{"compound": "vacuum-separated Hf₀.₅Zr₀.₅O₂ (001) slab containing 6 cation layers and constructed from the monoclinic structure (space group P21/c)", "system": "Hf and Zr in alternate planes, at -3% biaxial strain, bare", "method": "r²SCAN+rVV10", "remark": "not checked against measurements; the k-mesh can miss a band edge", "electron affinity (from the bulk band edge, face with the higher vacuum level) [eV]": 3.52, "electron affinity (from the bulk band edge, face with the lower vacuum level) [eV]": 3.41}
{"compound": "a free-standing (001) film of 5 cation layers cut from non-polar orthorhombic (Pbcn) HfO2", "system": "indexed on a 4.9 × 5.7 × 5.2 Å cell, bare", "method": "HSE06 on r²SCAN+rVV10 geometries", "remark": "not checked against measurements; the k-mesh can miss a band edge", "electron affinity (from the bulk band edge, mean of both faces) [eV]": 1.92}
{"compound": "a free-standing (100) film of 4 cation layers cut from α-PbO2-type (Pbcn) SnO2", "system": "indexed on a 4.7 × 5.7 × 5.2 Å cell, bare", "method": "r²SCAN+rVV10", "remark": "not checked against measurements; the k-mesh can miss a band edge", "electron affinity (from the bulk band edge, mean of both faces) [eV]": 6.85}
{"compound": "vacuum-separated ZrO₂ (100) slab containing 6 cation layers and constructed from the monoclinic structure (space group P21/c)", "system": "with 2 NH3 taken up on each face per 28 Å² cell", "method": "one-shot HSE06 on r²SCAN+rVV10 orbitals and geometries", "remark": "not checked against measurements; sensitive to the arrangement of H; the k-mesh can miss a band edge", "electron affinity (from the bulk band edge, mean of both faces) [eV]": -0.09}
{"compound": "freestanding (0001)-oriented film of wurtzite AlN (P63mc, 6 cation layers thick)", "system": "2×2 cell, with 2 × (Cl⁻ added on the positive face and H⁺ added on the negative face) per 33 Å² cell", "method": "r²SCAN+rVV10", "remark": "not checked against measurements; sensitive to the arrangement of H; the k-mesh can miss a band edge", "electron affinity (from the bulk band edge, polarization's positive face) [eV]": 1.35, "electron affinity (from the bulk band edge, polarization's negative face) [eV]": 2.44}
{"compound": "a free-standing (001) film of 7 cation layers cut from rutile (P42/mnm) TiO2", "system": "bare", "method": "HSE06 on r²SCAN+rVV10 geometries", "remark": "not checked against measurements; the k-mesh can miss a band edge", "electron affinity (from the bulk band edge, mean of both faces) [eV]": 2.96}
{"compound": "substrate-free (2̄01) film of beta-Ga₂O₃ (C2/m) made up of 6 cationic layers", "system": "indexed on a 12.2 × 3.0 × 5.8 Å cell, 2×1 cell, with 1 × (3 O replaced by 2 N) on each face per 45 Å² cell", "method": "r²SCAN+rVV10", "remark": "not checked against measurements; the k-mesh can miss a band edge", "electron affinity (from the bulk band edge, mean of both faces) [eV]": 4.60}
{"compound": "free-standing rock-salt (Fm-3m) MgO(210) slab with 11 cation layers", "system": "bare", "method": "one-shot HSE06 on r²SCAN+rVV10 orbitals and geometries", "remark": "not checked against measurements; the k-mesh can miss a band edge", "electron affinity (from the bulk band edge, mean of both faces) [eV]": -0.14}